Simulation summary

r2SCAN predicts that Al in place of Si at the interface of TiN(111) on 4H-SiC(0001) (3.05×10¹⁴ per cm²) (remark: the Fermi level reaches a band edge; the cell has a built-in field; an idealized interface; this method failed its lab check on Si and Ge) has a Φ_Bn of 2.63 eV and a barrier height for hole injection from the contact of -0.03 eV. r2SCAN predicts that In-doped ZrSi(001)/Si(111) interface (In on Si site) (1.95·10¹⁴ at./cm²) (remark: an idealized interface; this method failed its lab check) has a Φ_Bn of 0.50 eV and a barrier height for hole injection from the contact of 0.28 eV.